Q: What does r2SCAN give for GaZnFrF6 (space group Imma, orthorhombic)?
A: The per-atom electron population of the occupied F(2p) states is 5.7 and the centroid of the occupied F 2p PDOS (E_VBM = 0) is -2.98 eV.

Q: What does r2SCAN give for AlGaAu5 (space group Imma, orthorhombic)?
A: The DOS at the Fermi level is 0.33 per eV per atom.

Task: estimate the r2SCAN+U shifted to the HSE06 gap result for WFrF6 (space group C2/c, monoclinic).
Answer: long-wavelength refractive index 1.55, clamped-ion dielectric permittivity ε(∞) 2.40, refractive index at 589 nm 1.57, Δn (long-wavelength limit) 0.018, birefringence at a wavelength of 589 nm 0.021 and E_onset (direct absorption, α = 1/μm) 6.05 eV

Q: What does r2SCAN+rVV10 give for Sn3Bi (space group Fm-3m)?
A: The DOS at the Fermi level is 0.53 per eV per atom.

Q: What does r2SCAN give for Ag8CuF6 (space group P-1)?
A: The ρλ along the worst axis is 77.2 ×10⁻¹⁶ Ω m² and the transport spin polarization P_t is 9 %.

Task: estimate the r2SCAN+rVV10 result for Sb3NS3 (space group P63/m).
Answer: theoretical lowest direct bandgap 1.00 eV and theoretical E_g^SOC 0.93 eV

Task: estimate the r2SCAN+U shifted to the HSE06 gap result for V3Y2O9 (space group P21, monoclinic).
Answer: long-wavelength refractive index 2.45, clamped-ion dielectric permittivity ε(∞) 6.02, refractive index at 589 nm 2.95, Δn (long-wavelength limit) 0.081, birefringence at a wavelength of 589 nm 0.140 and E_onset (direct absorption, α = 1/μm) 2.11 eV

Q: What does r2SCAN give for ZnRu5Nb4 (space group P4/mmm, tetragonal)?
A: The bare Drude plasma energy is 3.81 eV, the minimum principal-axis bare plasma energy ħω_p,min is 1.68 eV, the lowest volume plasmon energy E_p is 13.76 eV, the total solar absorptance of an opaque surface is 41 %, the T_vis of a 10 nm film is 13 % and the hyperbolic bandwidth is 0.00 eV.

Task: estimate the r2SCAN+rVV10 result for Ba5Bi2OTe (space group P4/mmm).
Answer: ratio of bulk to shear moduli (K/G) 1.74, longitudinal elastic wave velocity (v_l) 3.21 km s⁻¹, speed of sound (transverse waves) 1.83 km s⁻¹, v_m 2.04 km s⁻¹, Debye temperature θ_D 179 K and minimal lattice thermal conductivity (k_min) 0.33 W m-1 K-1

Task: estimate the r2SCAN+U shifted to the HSE06 gap result for Na3Ca2UO6 (space group C2/m).
Answer: refractive index at 589 nm normal to the ab plane 1.79, refractive index n along [010] at λ = 589 nm 1.86 and RI at 589 nm (along a) 1.87

Q: What does r2SCAN+U give for Cr3CsF9 (space group P6/mmm, hexagonal)?
A: The cesium electric field gradient (V_zz) is 5.39 ×10²¹ V/m², the Cs quadrupolar asymmetry parameter η_Q is 0.00, the magnitude of the Cs quadrupole coupling constant is 0.447 MHz, the highest Cs NQR frequency is 0.096 MHz, the chromium electric field gradient (V_zz) is -4.84 ×10²¹ V/m² and the Cr quadrupolar asymmetry parameter η_Q is 0.19.

Q: What does r2SCAN give for IrFeTi2Sb2 (space group R3m, rhombohedral)?
A: The atomic volume is 18.6 Å³ per atom.

Task: estimate the r2SCAN result for Hf3CAs (space group Cmcm, orthorhombic).
Answer: density of states at the Fermi level with spin-orbit coupling 0.37 per eV per atom

Task: estimate the r2SCAN result for Ga4Mg8Ca (space group I4/mmm, tetragonal).
Answer: calcium electric field gradient (V_zz) -1.17 ×10²¹ V/m², Ca quadrupolar asymmetry parameter η_Q 0.00, magnitude of the Ca quadrupole coupling constant 1.15 MHz, highest Ca NQR frequency 0.247 MHz, gallium electric field gradient (V_zz) 3.72 ×10²¹ V/m² and Ga quadrupolar asymmetry parameter η_Q 0.35

Q: What does r2SCAN+rVV10 give for RaPrCuS3 (space group Cmcm)?
A: The atomic volume is 25.2 Å³ per atom.

Q: What does r2SCAN give for Mg7Sn5 (space group C2/m)?
A: The density of states at the Fermi level with spin-orbit coupling is 0.27 per eV per atom.